Q: What does GGA-PBE give for cesium potassium tantalum chloride (CsK3Ta2Cl12) in P-4m2, tetragonal?
A: The energy relative to the composition-weighted average of Cs2TaCl6 and K2TaCl6 in their Fm-3m forms is 2.980 meV atom⁻¹.